Ba2Rh2Zn [R-3m] by GAM => density of states within about 0.2 eV of the Fermi energy 0.699 states/eV per atom
NiScC$_2$ [P4/nmm, No. 129], (100) surface, thickness t = 5.0 Å by r²SCAN => density of states within about 0.2 eV of the Fermi energy 0.465 states/eV per atom
Al$_2$MnTi [P4/mmm, No. 123] by SOGGA => density of states within about 0.2 eV of the Fermi energy 0.724 states/eV per atom, avg. Fermi velocity v$_F$ 3.082 10⁵ m/s, degree of spin polarisation around E$_F$ -13.06 %, maximum local spin moment 2.560 μ_B
Pt$_3$La$_3$P$_2$, (001)-oriented slab, thickness ≈ 8 Å, indices referred to the ordered cell, Au substituted for the outermost Pt by optB86b-vdW => density of states within about 0.2 eV of the Fermi energy 0.618 states/eV per atom
GaZn$_4$Au [P4/mmm, No. 123] by HSE => density of states within about 0.2 eV of the Fermi energy 0.174 states/eV per atom
Co$_5$Ir [P$\bar{6}$2m, No. 189], (10$\bar{1}$0) surface, thickness t = 3.8 Å by HSE => density of states within about 0.2 eV of the Fermi energy 0.217 states/eV per atom, degree of spin polarisation around E$_F$ -10.63 %
Ni$_2$LaSbN [Cmcm, No. 63] by MGGAC => density of states within about 0.2 eV of the Fermi energy 0.626 states/eV per atom
AlCu$_3$Ag$_2$, (001)-oriented slab, thickness ≈ 13 Å, indices referred to the ordered cell, Co substituted for the outermost Ag by GGA-PBEsol => density of states within about 0.2 eV of the Fermi energy 0.693 states/eV per atom, degree of spin polarisation around E$_F$ -47.54 %, maximum local spin moment 1.499 μ_B
Ga$_2$PdIrSr [P4/nmm, No. 129] by DFT-LDA => density of states within about 0.2 eV of the Fermi energy 0.505 states/eV per atom
PdRh$_2$Ru [R$\bar{3}$m, No. 166] by optB86b-vdW => density of states within about 0.2 eV of the Fermi energy 1.046 states/eV per atom, avg. Fermi velocity v$_F$ 4.942 10⁵ m/s
PdSc, (110)-oriented slab, roughly 9 Å in thickness, outermost Sc sites occupied by Zr by mBEEF => density of states within about 0.2 eV of the Fermi energy 0.805 states/eV per atom
Ga$_4$Ir$_2$Sc$_3$ [C2/m, No. 12], (110) surface, thickness t = 7.8 Å by r²SCAN => density of states within about 0.2 eV of the Fermi energy 0.613 states/eV per atom
CuLaCa$_2$ [P4mm, No. 99], (110) surface, thickness t = 10.2 Å by DFT-LDA => density of states within about 0.2 eV of the Fermi energy 1.267 states/eV per atom
AlZrMg [P$\bar{6}$2m, No. 189] by WC => density of states within about 0.2 eV of the Fermi energy 0.544 states/eV per atom
In$_3$Sr$_2$Ba [P4/mmm, No. 123], (101) surface, thickness t = 7.7 Å by HSE => density of states within about 0.2 eV of the Fermi energy 0.452 states/eV per atom
MgNi2Al [Fm-3m], (110) surface, 10.3 Å film by GGA-PBEsol => density of states within about 0.2 eV of the Fermi energy 0.553 states/eV per atom
ordered PdGe$_{0.5}$Si$_{0.5}$ [P4mm, No. 99], (110) surface, thickness t = 19.3 Å by HSE => density of states within about 0.2 eV of the Fermi energy 0.198 states/eV per atom
CuPdBa$_2$P$_2$ [P$\bar{6}$m2, No. 187], (11$\bar{2}$0) surface, thickness t = 4.2 Å by HSE => density of states within about 0.2 eV of the Fermi energy 0.194 states/eV per atom
Al$_6$Ti [C2/m, No. 12], (100) surface, thickness t = 4.7 Å by HSE (remark: doubtful) => density of states within about 0.2 eV of the Fermi energy 0.384 states/eV per atom
SnAu$_3$In [Pmmn, No. 59], (100) surface, thickness t = 7.4 Å by GGA-PBEsol => density of states within about 0.2 eV of the Fermi energy 0.428 states/eV per atom
Bi$_2$CuU [P4/nmm, No. 129], (100) surface, thickness t = 6.8 Å by r²SCAN (remark: not the ground state) => density of states within about 0.2 eV of the Fermi energy 0.538 states/eV per atom, degree of spin polarisation around E$_F$ 35.33 %, maximum local spin moment 2.664 μ_B
In$_3$AgPt$_2$Y$_3$ [P$\bar{6}$2m, No. 189], (10$\bar{1}$0) surface, thickness t = 6.7 Å by HSE => density of states within about 0.2 eV of the Fermi energy 0.626 states/eV per atom
ScYCS [R3m, No. 160] by EV93 => density of states within about 0.2 eV of the Fermi energy 0.031 states/eV per atom
AlCu$_8$, (100)-oriented slab, approx. thickness: 8 Å, orientation: {110} (parent cubic basis), substitution: Ag for outermost Cu by HSE (remark: doubtful) => density of states within about 0.2 eV of the Fermi energy 0.251 states/eV per atom